When AuBaP [P213] is calculated with r2SCAN+rVV10, the ρ is 7.94 g/cm³, the energy above the convex hull of competing phases is 59 meV/atom and the atomisation energy per atom is 4.18 eV per atom. We ran r2SCAN+rVV10 on C2Lu4PbSb [Pmma] and found that its ρ is 10.76 g/cm³, its energy above the convex hull of competing phases is 12 meV/atom, its atomisation energy per atom is 5.75 eV per atom and its Fermi-level density of states is 0.37 per eV per atom. When BaGe [Cmcm] is calculated with r2SCAN+rVV10, the ρ is 5.38 g/cm³, the atomisation energy per atom is 3.89 eV per atom and the Fermi-level density of states is 0.238 per eV per atom. When AsBF7Rb [P1] is calculated with r²SCAN, the ρ is 3.20 g/cm³, the energy above the convex hull of competing phases is 21 meV/atom and the atomisation energy per atom is 4.44 eV per atom. When CuPt-type In0.5Ga0.5As is calculated with r²SCAN, the ρ is 5.42 g/cm³, the energy above the convex hull of competing phases is 34 meV/atom and the atomisation energy per atom is 3.13 eV per atom. When Ge2OsRuSi [Pbcn] is calculated with r2SCAN+rVV10, the ρ is 10.51 g/cm³, the energy above the convex hull of competing phases is 4 meV/atom and the atomisation energy per atom is 5.98 eV per atom. We ran r2SCAN+rVV10 on InLuNa2O4 [R-3m] and found that its ρ is 6.61 g/cm³ and its atomisation energy per atom is 5.13 eV per atom. When BaH8Mg2Rh [Pmmm] is calculated with r2SCAN+rVV10, the ρ is 3.66 g/cm³, the atomisation energy per atom is 2.96 eV per atom and the Fermi-level density of states is 0.126 per eV per atom. When Li2MgPt [F-43m] is calculated with r²SCAN, the ρ is 6.38 g/cm³, the atomisation energy per atom is 3.18 eV per atom and the Fermi-level density of states is 0.29 per eV per atom. When BiLi2Sn [Fm-3m] is calculated with r2SCAN+rVV10, the ρ is 6.55 g/cm³, the energy above the convex hull of competing phases is 75 meV/atom, the atomisation energy per atom is 2.66 eV per atom and the Fermi-level density of states is 0.33 per eV per atom. When AgF [F-43m] is calculated with r²SCAN, the ρ is 5.50 g/cm³ and the atomisation energy per atom is 2.88 eV per atom. Experimentally, AgF (Fm-3m) has a cohesive energy of 571 kJ/mol (heats of formation). Experimentally, AgF (rock salt (B1), Fm-3m) has a density of 7.076 g/cm³. We ran r2SCAN+rVV10 on K2AgAsBr6 [Fm-3m] and found that its ρ is 3.97 g/cm³, its energy above the convex hull of competing phases is 36 meV/atom and its atomisation energy per atom is 2.74 eV per atom. We ran r2SCAN+rVV10 on SeSiTe [I212121] and found that its ρ is 4.41 g/cm³, its energy above the convex hull of competing phases is 18 meV/atom and its atomisation energy per atom is 3.62 eV per atom. We ran r²SCAN on LiCa2IO6 [P21/c] (no spin) and found that its ρ is 4.39 g/cm³ and its atomisation energy per atom is 4.42 eV per atom. We ran r2SCAN+rVV10 on WOSCl6 [P1] and found that its ρ is 3.38 g/cm³ and its atomisation energy per atom is 3.50 eV per atom. When rock salt BrTl [Fm-3m] is calculated with r2SCAN+rVV10, the ρ is 6.56 g/cm³, the energy above the convex hull of competing phases is 33 meV/atom and the atomisation energy per atom is 2.84 eV per atom. Experiment gives BrTl (CsCl type, Pm-3m) a cohesive energy of 2.389 eV per atom. Experiment gives BrTl (Pm-3m) a density of 7.54 g/cm³ (single crystal, 240 K). We ran r²SCAN on La3YSb2 [P-4m2] and found that its ρ is 6.34 g/cm³, its atomisation energy per atom is 4.51 eV per atom and its Fermi-level density of states is 0.964 per eV per atom. When AlTi2 [I4/mmm] is calculated with r²SCAN, the ρ is 4.10 g/cm³, the energy above the convex hull of competing phases is 48 meV/atom, the atomisation energy per atom is 4.62 eV per atom and the Fermi-level density of states is 0.52 per eV per atom. When Cu2ZnBr2Cl2 [Fmm2] is calculated with r2SCAN+D4, the ρ is 4.37 g/cm³ and the energy above the convex hull of competing phases is 39 meV/atom. We ran r²SCAN on Bi2ClO4Y [P4/mmm] and found that its ρ is 7.52 g/cm³, its energy above the convex hull of competing phases is -78 meV/atom and its atomisation energy per atom is 4.90 eV per atom. We ran r2SCAN+rVV10 on Cl2Zr [C2/m] and found that its ρ is 4.03 g/cm³, its energy above the convex hull of competing phases is 46 meV/atom and its atomisation energy per atom is 4.86 eV per atom. When PbSe [Cmcm] is calculated with rev-vdW-DF2, the ρ is 8.26 g/cm³ and the energy above the convex hull of competing phases is 47 meV/atom. When PbSe (Fm-3m) is measured, the density is 8.1 g/cm³ (300 K). We ran r2SCAN+rVV10 on BaS2Te [P-421m] and found that its ρ is 5.08 g/cm³, its energy above the convex hull of competing phases is -13 meV/atom and its atomisation energy per atom is 4.03 eV per atom. We ran r²SCAN on InZr [P4/mmm] and found that its ρ is 7.80 g/cm³ and its Fermi-level density of states is 0.57 per eV per atom. We ran r2SCAN+rVV10 on CuI [Cmcm] and found that its ρ is 5.80 g/cm³, its energy above the convex hull of competing phases is 85 meV/atom and its atomisation energy per atom is 2.90 eV per atom. When CuI (F-43m) is measured, the cohesive energy is 2.66 eV per atom (heats of formation). When CuI (marshite, cubic, F-43m) is measured, the density is 5.68 g/cm³ (specific gravity). We ran r²SCAN on F17Ge2Lu3 [P-1] and found that its ρ is 5.46 g/cm³, its energy above the convex hull of competing phases is 43 meV/atom and its atomisation energy per atom is 5.15 eV per atom. We ran optB86b-vdW on Ca2In3I7 [Immm] and found that its ρ is 4.43 g/cm³ and its energy above the convex hull of competing phases is 97 meV/atom. We ran r²SCAN on Ir3W2Zn [P-6m2] and found that its ρ is 19.11 g/cm³, its energy above the convex hull of competing phases is 100 meV/atom, its atomisation energy per atom is 6.69 eV per atom and its Fermi-level density of states is 0.45 per eV per atom. We ran r²SCAN on Ga3IrLi2 [P-3m1] and found that its ρ is 8.33 g/cm³, its energy above the convex hull of competing phases is 72 meV/atom, its atomisation energy per atom is 3.54 eV per atom and its Fermi-level density of states is 0.34 per eV per atom. We ran GGA-PBEsol on HPd3Y [P63/mmc] and found that its ρ is 9.61 g/cm³ and its Fermi-level density of states is 0.23 per eV per atom. When INaO3 [Pnma] is calculated with r²SCAN, the ρ is 4.45 g/cm³, the energy above the convex hull of competing phases is -95 meV/atom and the atomisation energy per atom is 3.13 eV per atom. In the lab, INaO3 (Pnma) shows a density of 4.227 g/cm³ (293 K). We ran r²SCAN on B4CaHgO8 [P-1] and found that its ρ is 4.20 g/cm³, its energy above the convex hull of competing phases is 40 meV/atom and its atomisation energy per atom is 6.00 eV per atom.